Simulation summary

Calculations on the (11-20) surface of L11 PtCu [R-3m] (8.2 Å film) with DFT-PBEsol yield a theoretical bandgap of 0.00 eV.